Calculated properties

Calculations on a Zr interstitial defect in silicon (Si) (charge +2, spin 1, about C3v symmetry, nucleus: Si with 4 Si at 2.33 to 2.36 Å, 4.85 Å from the atom with the most spin, mean of 3 alike) with HSE06 hybrid DFT (remark: the isotropic part lacks core polarization) yield a principal ²⁹Si hyperfine value (smallest in size) of -10.5 MHz, a principal ²⁹Si hyperfine value (middle in size) of -10.7 MHz and a principal ²⁹Si hyperfine value (largest in size) of -12.9 MHz.